First-principles data

orthorhombic Pd6SSe (space group Amm2, No. 38), 1/1 superlattice by HISS => volume per atom 16 A^3/atom
hexagonal AlB2 (aluminum diboride) (space group P6/mmm, No. 191) by N12-SX => calculated band gap E_g 0.0 eV
rhombohedral BCGa2Hf4 (space group R3m, No. 160), 1/1 superlattice by MS-B86bl => calculated band gap E_g 0.0 eV
orthorhombic S2TiZr (space group Pmmn, No. 59), 2/2 superlattice by DFT-PBEsol => volume per atom 16 A^3/atom
Pt2InGaSi2 (space group P-4m2), 1 + 1 superlattice by DFT-r2SCAN => formation energy from the elements -0.5 eV atom⁻¹
tetragonal Cr2C (dichromium carbide) (space group I4/mcm, No. 140) by DFT-HSE06 => calculated band gap E_g 0.0 eV
orthorhombic AlGaHf2In2Ti2 (space group Pmm2, No. 25), 1/1 superlattice by DFT-PBEsol => formation energy from the elements -0.3 eV atom⁻¹
rhombohedral Pd3Pt3Ti2 (space group R-3m, No. 166), 2/2 superlattice by AM05 (remark: doubtful: the average over energy may be far from the value at the Fermi level itself, and can even change the other way) => near-Fermi-level density of states (DOS, window half-width ≈ 0.4 eV) 0.727 states/eV per atom
orthorhombic FePd5 (space group Cmmm, No. 65) by PET-OMat-S (machine-learned potential) => formation energy from the elements -0.1 eV atom⁻¹
orthorhombic AuGa2Re (space group Pmma, No. 51) by HISS => calculated band gap E_g 0.0 eV
orthorhombic MnNi5 (space group Amm2, No. 38) by DFT (LDA) => magnetization M 0.9 μ_B/atom
MnCu2Ag2ZnAl2 (space group P4mm), 1 + 1 superlattice by MS0 => magnetization M 0.5 μ_B/atom
cubic inverse perovskite Ca3GeO by SevenNet-l3i5+D3(BJ) (machine-learned potential) => formation energy from the elements -1.7 eV atom⁻¹
tetragonal BiInO8V2 (space group I-4, No. 82), 1/1 superlattice by vdW-DF-cx (remark: doubtful: it includes the strain energy of another functional's geometry) => formation energy from the elements -2.2 eV atom⁻¹
orthorhombic HfSi2W2Zr (space group Fmm2, No. 42) by DFT-r2SCAN => near-Fermi-level density of states (DOS, window half-width ≈ 0.4 eV) 0.633 states/eV per atom
hexagonal Fe2MnPt (space group P-6m2, No. 187) by DFT-r2SCAN => volume per atom 14 A^3/atom